{"formula": "CsTa2O5F", "sg": "Pna21, #33", "xc": "r2SCAN", "density [g/cm³]": 6.76, "energy above competing phases [meV/atom]": -46, "cohesive energy [eV/atom]": 6.67}
{"formula": "Mg5Pd2Pt4Tl", "sg": "P4/mmm, #123", "xc": "PBEsol", "density [g/cm³]": 11.52, "energy above competing phases [meV/atom]": 32, "states at Fermi level [per eV per atom]": 0.27}
{"formula": "HfTi2Hg4", "sg": "I4/mmm, #139", "xc": "r2SCAN", "density [g/cm³]": 12.98, "energy above competing phases [meV/atom]": 32, "cohesive energy [eV/atom]": 2.59, "states at Fermi level [per eV per atom]": 0.61}
{"formula": "TaW2Mo2", "sg": "I4/mmm, #139", "xc": "r2SCAN", "density [g/cm³]": 15.23, "energy above competing phases [meV/atom]": -5, "cohesive energy [eV/atom]": 7.15, "states at Fermi level [per eV per atom]": 0.30}
{"formula": "KSr2CuO3", "sg": "Pmma, #51", "xc": "r2SCAN", "density [g/cm³]": 4.41, "energy above competing phases [meV/atom]": 28, "cohesive energy [eV/atom]": 4.55}
{"formula": "Hg2ZnS3", "sg": "Cmc21, #36", "xc": "r2SCAN", "density [g/cm³]": 6.59, "energy above competing phases [meV/atom]": 27, "cohesive energy [eV/atom]": 2.34}
{"formula": "CaTeO4", "sg": "P2/c, #13", "xc": "r2SCAN", "density [g/cm³]": 4.88, "energy above competing phases [meV/atom]": 30, "cohesive energy [eV/atom]": 4.55}
{"formula": "Th2AlC", "sg": "P63/mmc, #194", "xc": "r2SCAN", "density [g/cm³]": 8.58, "energy above competing phases [meV/atom]": 187, "cohesive energy [eV/atom]": 6.00, "states at Fermi level [per eV per atom]": 0.83}